{"compound": "hydroxylated monoclinic ZrO2(-111), with 4.5 bridging OH per nm²", "system": "surface Zr atom (bonded to 6 O, and to C of the adsorbate; 1.6 Å below the adsorbate-free surface's top heavy atom) beside intact adsorbed Ru(EtCp)2, coverage 0.75 per nm²", "method": "HSE06 ΔSCF on r2SCAN+rVV10 geometries", "remark": "its lab check passed, but had no case like this; less sure for a transition metal in a compound", "Zr 3d5/2 BE shift from the substrate signal [eV]": -0.22}